First-principles data

At the r2SCAN+rVV10 level, Cs2Ag2BaI6 (space group C2/m) shows a nearest neighbours (Ag–I) of 2.72 Å, a nearest neighbours (Ba–I) of 3.38 Å and a nearest neighbours (Cs–I) of 3.82 Å.
According to r2SCAN+rVV10, CoPd2Te6 (space group P-31m) has a bulk modulus of 62 GPa.
According to r²SCAN, La2BC2 (space group C2/m) has a nearest neighbours (B–C) of 1.48 Å and a nearest neighbours (La–C) of 2.52 Å.
At the HSE level, AgAsSeS (space group Pm) shows a computed band gap of 0.19 eV.